First-principles data

reaction Mo(N(CH3)2)4* + H* → Mo(N(CH3)2)3* + HN(CH3)2* on Mo(110) | rev-vdW-DF2 | breaking Mo-N bond distance at the TS 2.28 Å | length of the forming N-H bond in the transition state 1.35 Å | TS imaginary mode frequency with a frozen slab (absolute value) 1251 cm-1 | total net Bader charge of the adsorbed species in the TS geometry -0.81 e | zero-point energy correction to the forward activation energy -0.03 eV
SiF* on Rh(211), 1.07 nm² cell | rev-vdW-DF2 | adlayer formation energy per adsorbate at 0.9 nm⁻², from HF(g), SiH4(g) and H2(g) -3.89 eV | adlayer formation energy per adsorbate at 3.7 nm⁻², from HF(g), SiH4(g) and H2(g) -3.75 eV | adlayer formation energy per adsorbate at 5.6 nm⁻², from HF(g), SiH4(g) and H2(g) -3.50 eV | adlayer formation energy per adsorbate at 7.5 nm⁻², from HF(g), SiH4(g) and H2(g) -3.38 eV | adlayer formation energy per adsorbate at 9.4 nm⁻², from HF(g), SiH4(g) and H2(g) -3.25 eV | adlayer formation energy per adsorbate at 11.2 nm⁻², from HF(g), SiH4(g) and H2(g) -3.07 eV
Al-on-Ru substitutional defect at a CsCl-type RuAl asymmetric grain boundary (Σ27, 35.4°, (1 -4 1)/(-11 -4 5)), lowest arrangement found, 3.53 antisite atoms per nm² | r²SCAN + Landauer transport (remark: this method missed its lab check on pure metals' clean boundaries) | resistance–area product (RA) 1.77 fΩ m² | mean reflection coefficient for electrons arriving from the (1 -4 1) grain 69.6 % | mean reflection coefficient for electrons arriving from the (-11 -4 5) grain 70.8 % | Landauer conductance per unit area 0.3968 ×10¹⁵ S/m²
free-standing 2H-MoS2 monolayer with an adsorbed B atom | HSE06 hybrid DFT (remark: the same atoms are lower as another defect; such sites, shapes and spins missed their lab check) | total spin magnetization for charge state -1 2 Bohr magnetons | shortest B–S interatomic distance at charge -1 1.85 Å | vertical distance of B above the outermost atomic plane, charge -1 0.07 Å | atomic charge of B by Bader partitioning, total charge -1 1.22 e
•N≡Al3 center near the interface of Al2O3 on Al0.25Ga0.75N(0001), 1.1 Å into the Al0.25Ga0.75N from interface 2, the N face, (000-1), of Al0.25Ga0.75N against Al2O3, total charge +1, reaction: among the atoms of N-H + H on an anion, a step that breaks N-H, Al-O and O-H and forms N-H and O-H | HSE06 hybrid DFT (remark: one path at one site in one model; a more direct path may be much lower; not checked against measurements) | E(TS) − E(neutral DB) − E(H2, gas) − E(hole at Al0.25Ga0.75N VBM) -3.14 eV
(11-22)[1-100] symmetric tilt grain boundary in hcp Ru | r2SCAN meta-GGA | r_max of interstitial sites (site centre to nearest nucleus) 2.03 Å
anatase TiO2 co-doped with 1 Y on Ti and 1 Cl on O sites per 16 formula units, lowest arrangement found, stress-free, space group Pm, the ideal anatase cell's axes a ≤ b, single domain at 0 K and fixed strain | DFT (PBEsol) (remark: the same calculation in r2SCAN+rVV10 missed its lab check; the cell is polar, so this may be a frozen ferroelectric's response) | mean static dielectric constant ε_0 56.0 | static relative permittivity along the a axis 47.3 | total (electronic + ionic) dielectric constant along b 91.8 | static k value in the c direction 28.9
clean NiSi(010) (Pnma setting, b the shortest axis), Mo atom (bonded to O and 4 Cl, and to Si and Ni of the surface) of intact adsorbed MoOCl4, coverage 0.89 per nm² | PBEsol ΔSCF on r²SCAN+rVV10 geometries (remark: its lab check passed, but had no case like this; the thin slab distorts; the surface is metastable, as it has a lower form; its calibration, in a metal, may not carry over; at best metastable, as a reacted form is lower; less sure for a transition metal in a compound) | Fermi-referenced Mo 3d5/2 XPS binding energy calibrated to a single measured peak 228.80 eV
amorphous Si3N4 surface with 4.3 F/nm² and 4.3 NH/nm², etch step (*N)2SiF2 + FNO(g) → (*N)SiF3 + *N(NO) (FNO breaking the Si-N back bond; once the site has reacted with 1 HF), at the Si that starts bonded to F at 1.58, F at 1.58, N at 1.72 and N at 1.74 Å, whose 1.72 Å bond breaks, 1.16 nm² cell | transition-state theory on r²SCAN+rVV10 (remark: this method missed its lab check on barriers; a lower path may exist; its edge-sharing tetrahedra may be unusually reactive; one patch of a glass that a learned potential made; one site of one small amorphous model; the surface is metastable, as it has a lower form) | base-10 logarithm of the reaction rate in s⁻¹ per unoccupied site, starting from the gaseous reactant at 1 Torr and 25 °C -3.3 | base-10 logarithm of the reaction rate in s⁻¹ per unoccupied site, starting from the gaseous reactant at 1 Torr and 250 °C -1.4 | base-10 logarithm of the reaction rate in s⁻¹ per unoccupied site, starting from the gaseous reactant at 1 Torr and 600 °C -0.1 | common logarithm of the rate coefficient in s⁻¹ for crossing the barrier from the adsorbed state at 25 °C -0.3 | common logarithm of the rate coefficient in s⁻¹ for crossing the barrier from the adsorbed state at 250 °C 4.7 | common logarithm of the rate coefficient in s⁻¹ for crossing the barrier from the adsorbed state at 600 °C 7.3
chlorine substituting for oxygen in amorphous indium gallium zinc oxide (In:Ga:Zn = 2:1:2), at an O site originally bonded to Ga at 1.80 Å, Zn at 1.96 Å, In at 2.10 Å, Fermi level at the conduction band minimum, against ½Cl2 and ½O2 | r2SCAN meta-GGA (remark: a learned potential made the glass; not checked against measurements; one site in one model; in a larger cell the conduction band may take its electrons) | defect formation energy, q = -1 5.90 eV
amorphous 3:1:2 indium-gallium-zinc oxide, Zn atom (bonded to 4 O at 1.90 to 1.99 Å), defect-free, quenched sample 6 | HSE06 on r²SCAN geometries (remark: such values missed their lab check; a learned potential made the glass; the sign means little, as η is near 1) | C_Q(⁶⁷Zn) -16.1 MHz
carbon (C) [Fd-3m], Li in an interstitial position | HSE06 hybrid DFT (remark: the carriers may be the host's own; a lower state may be missing; this method missed its lab check on levels) | full width at half maximum of the emission band at 300 K for hole capture at charge 0 0.82 eV
anatase TiO2 with 1 N for O and 1 interstitial H in 16 formula units, lowest arrangement found, stress-free, space group Pm | r²SCAN+rVV10 (remark: not checked against measurements) | O contribution to the valence band maximum 0.48 | N contribution to the valence band maximum 0.39 | Ti contribution to the valence band maximum 0.12 | Ti contribution to the conduction band minimum 0.97
gas-phase dissociative ionization e⁻ + CH2C≡CH → CH2C⁺ + CH + 2 e⁻, parent molecule: propargyl radical | CCSD(T)//ωB97X-D3(BJ) (remark: not checked against measurements) | thermodynamic threshold energy at 0 K 17.95 eV
a Si dangling bond (backed by three N) near the interface of SiO2 on Si3N4 (model 2), 5.4 Å into the amorphous Si3N4 from interface 1 | HISS (remark: one site in one model; the defect moves or rebonds away from this site; the same calculation in HSE06 missed its lab check) | +1/-1 trap level above the valence band edge of amorphous Si3N4 2.05 eV
HF on hydroxylated monoclinic HfO2(001) with 7.6 bridging OH per nm², coverage 0.95 per nm², intact | HSE06-D3//r²SCAN+rVV10 (remark: not checked against measurements; at best metastable, as a reacted form is lower in r2SCAN+rVV10) | binding energy to the surface (negative if bound) -0.64 eV